Simulation summary

ThNI [P4/nmm] was studied in the RPA on parting layers (on PBEsol's orbitals, with r2SCAN+D4's spacing and relaxation), where its exfoliation energy by the RPA equals 11.8 meV/Å².